TiCrMn2 (P4/mmm) was studied in r2SCAN, where its magnetic moment equals 0.44 Bohr magnetons per atom.
Within r2SCAN, Ni2AuAl (P4/mmm) is found to have a volume-normalized absorption cross section of a small nanosphere in water (400–700 nm) of 24 μm²/μm³ and a volume-normalized absorption cross section of a small nanosphere in water (700–1350 nm) of 4.9 μm²/μm³.
Within r2SCAN, ScPd3Ga (Cmcm) (remark: elastically unstable) is found to have a single-crystal elastic constant C44 of 49.0 GPa, a single-crystal elastic constant C55 of -3.9 GPa and a single-crystal elastic constant C66 of 40.8 GPa.
Within r2SCAN, Y2ScP3 (P-3m1) is found to have a plasma frequency of 2.08 eV, an rms Fermi velocity ⟨v_F²⟩^(1/2) of 6.42 ×10⁵ m/s, a resistivity–mean free path product (ρλ) of 74.2 ×10⁻¹⁶ Ω m², an ω_p,min of 2.07 eV, a Drude plasma energy (maximum over directions) of 2.08 eV and a ρλ product along the best axis of 74.1 ×10⁻¹⁶ Ω m².
Within r2SCAN, VWPd6 (P-6m2) is found to have an interband ε_2 at 0.5 eV of 96, an interband ε_2 at 0.75 eV of 43, an interband ε_2 at 1 eV of 36, an interband ε_2 at 1.25 eV of 39, an interband ε_2 at 1.5 eV of 43 and an interband ε_2 at 2 eV of 32.
Sr2Ir4InSb3 (P-4m2) was studied in r2SCAN, where its plasma frequency equals 3.19 eV, its rms Fermi velocity ⟨v_F²⟩^(1/2) equals 4.24 ×10⁵ m/s, its resistivity–mean free path product (ρλ) equals 22.3 ×10⁻¹⁶ Ω m², its ω_p,min equals 1.96 eV, its Drude plasma energy (maximum over directions) equals 3.65 eV and its ρλ product along the best axis equals 16.9 ×10⁻¹⁶ Ω m².
Within r2SCAN shifted to the HSE06 gap, Sr3Fe3N5 (P-1) is found to have a calculated onset energy in excess of the band gap E_g of 0.02 eV, a direct optical absorption onset E_onset at 10 μm⁻¹ of 2.40 eV, a direct absorption coefficient at 589 nm of 0.00 per μm and a theoretical maximum power conversion efficiency of a 0.5 μm thick solar cell from direct absorption of 19.7 %.
Within r2SCAN, NaAgPtF6 (P-31c) is found to have a Pt–F nearest-neighbor distance of 1.95 Å, a Na–F nearest-neighbor distance of 2.30 Å and an Ag–F nearest-neighbor distance of 2.42 Å.
Within r2SCAN, La4ScZn5 (P4/mmm) is found to have a single-crystal elastic constant C11 of 67.1 GPa, a single-crystal elastic constant C12 of 43.7 GPa, a single-crystal elastic constant C13 of 44.5 GPa, a single-crystal elastic constant C33 of 73.2 GPa, a single-crystal elastic constant C44 of 31.0 GPa and a single-crystal elastic constant C66 of 43.6 GPa.
ZnFeVO4 (C2/m) was studied in r2SCAN+U, where its energy above the convex hull equals 0.0 meV atom⁻¹ and its mass density equals 5.25 g/cc.
La5Ir2 (C2/c) was studied in r2SCAN, where its density of states at the Fermi level with spin-orbit coupling equals 1.00 per eV per atom and its cohesive energy per atom with spin-orbit coupling (SOC) equals 5.17 eV atom⁻¹.
Within r2SCAN+rVV10 shifted to the HSE06 gap, FrLi3Te2 (C2/m) is found to have a refractive index at 589 nm for light polarized along a of 2.27, a b-axis refractive index at 589 nm of 2.27 and an index of refraction at 589 nm for light polarized perpendicular to the ab-plane of 2.30.